DFT results

When acetylacetone (enol) adsorbed on AlN(10-10), with one OH on each top Al and one H on each top N (coverage 1.08 per nm², intact) is calculated with r2SCAN+rVV10 (remark: not checked against measurements; the surface is metastable, as it has a lower form), the adsorption energy (negative if bound) is -0.69 eV. We ran RPBE//rev-vdW-DF2 on AlI₃ adsorbed on Ti-precovered (17.9 nm⁻²) Al-terminated Al₃Ti(110) (1.4 nm² of surface per periodic cell) (remark: the same calculation in rev-vdW-DF2 missed its lab check on clean surfaces; the surface itself rearranges; the program warned about an electronic state; an adsorbate has partly split; it may split as it lands) and found that its adsorption energy (negative if bound) is -2.99 eV.